Simulation summary

Q: What does PBEsol ΔSCF on r2SCAN+rVV10 geometries give for a C atom (in C12H34N4Zr; bonded to 3 H and C; 1.3 Å above the adsorbate-free surface's top heavy atom; one of 3 alike) of reacted Zr(NEtMe)4 (turned into C12H34N4Zr (with H2 from the slab, on O)) on amorphous SiO2 with 4.1 OH per nm² (coverage 0.69 per nm²) (remark: its lab check passed, but had no case like this; one small patch, and a learned potential made the glass; the surface is metastable, as it has a lower form; other products may be lower)?
A: The core-level C 1s binding energy (from the vacuum level of the adsorbate-free surface, calibrated to one measured line) is 290.56 eV.